{"formula": "Al6P2AsSb3", "sg": "P3m1", "xc": "HSE06", "calculated direct band gap [eV]": 1.085, "direction-averaged hole mass m_h (harmonic mean) [m0]": 0.292}
{"formula": "trigonal Mn₂Co", "sg": "P3̄m1", "xc": "r2SCAN", "magnetic moment [μB/atom]": 2.76}